Calculations on a neutral Va$_{Ni}$ center (next to 8 Al, 2 Co and 4 Rh) in Rh$_3$CoNi$_3$Al$_7$ (P1) (28-atom supercell) with HSE06 yield a DOS within ~0.4 eV of E$_F$ of 0.316 states/eV per atom.
Calculations on a Sb$_{Se}$ center (site 2 of 3) in Cd$_5$Zn$_2$Se$_3$Te$_4$ (R3m) (substituted fraction x = 1/9) with LDA (remark: doubtful) yield a net spin magnetic moment per cell of 0.000 μ_B and a largest single-site spin moment (m$_{max}$) of 0.000 μ_B.
With HSE06, we obtain for Ti3SnC (C2/m) a DOS within ~0.4 eV of E$_F$ of 0.559 states/eV per atom.
Calculations on a (10$\bar{1}$1) thin film of AlP$_3$ (approximately 10 Å thick, with In on the outermost Al sites) with HISS yield a calculated smallest direct gap of 1.915 eV.
Calculations on LiCN (Pnma) with HSE06 yield a heat of formation of -0.30 eV/atom. In experiments on it, the formation enthalpy is -121 kJ/mol, or -0.418 eV/atom.
With r²SCAN, we obtain for the Ir$_2$Cu$_3$Al$_3$(11$\bar{2}$0) surface (P3m1) (8.3 Å thin film) an average nearest-neighbor distance of 2.442 Å, an extent of the slab's atomic coordinates along the surface normal of 6.329 Å and a closest atom–atom distance of 2.357 Å.
Calculations on a neutral He$_{i}$ center in VWIr$_2$ (P4/mmm) (32-atom supercell) with PBEsol yield a DOS within ~0.4 eV of E$_F$ of 0.743 states/eV per atom.
Calculations on a Cl$_{C}$ center (site 3 of 4) in 8H-SiC (3.12% Cl substitution) with r²SCAN yield a calculated gap between the highest occupied and lowest unoccupied levels of 0.000 eV.
With HSE06, we obtain for an As$_{S}$ center (site 3 of 4) in a sheet of ordered Sn$_{0.75}$Ge$_{0.25}$SSe (substituted fraction x = 1/12) a work function Φ of 6.45 eV.
With HSE06, we obtain for Ga substituting for Sn in Sn2Nb2O7 (C2/m) (12.5% Ga) (remark: doubtful: differences from other cells or methods may come from unequal k-meshes, smearings or other settings) a largest single-site spin moment (m$_{max}$) of 0.208 μ_B.
Calculations on Ba$_5$Pt$_2$In (Fmmm) with r²SCAN yield a cell parameter a of 12.20 Å, a b of 12.23 Å and a unit-cell edge length c of 16.13 Å.
Calculations on LiAgMoO$_4$ (I$\bar{4}$) with PET-MAD-S 1.6 (machine-learned potential) yield an arithmetic mean of the Voigt and Reuss shear moduli of 10.41 GPa, a Young's modulus (Voigt–Reuss–Hill average) of 28.88 GPa, a C11 of 52.38 GPa, a C12 of 33.99 GPa, a C13 of 39.31 GPa and a C33 of 55.70 GPa.
With optB88-vdW, we obtain for a neutral Va$_{Ta}$ center (site 2 of 3) in ZrTa$_5$Mo$_6$ (C2/m) (24-atom supercell) a DOS within ~0.4 eV of E$_F$ of 0.967 states/eV per atom.
Calculations on RbCdIrCl$_6$ (P312) with N12 yield a calculated widest DOS gap near the Fermi level E$_F$ of 2.231 eV and a calculated gap between the highest occupied and lowest unoccupied levels of 2.231 eV.
With PET-MAD-S 1.6 (machine-learned potential), we obtain for Sc4Cu3AuGa4 (Pm) a mean atomic volume of 16.9 Å³ per atom.
With r²SCAN, we obtain for the SrNi$_2$Sb$_2$(100) surface (P4/nmm) (4.5 Å thin film) a work function Φ of 3.80 eV.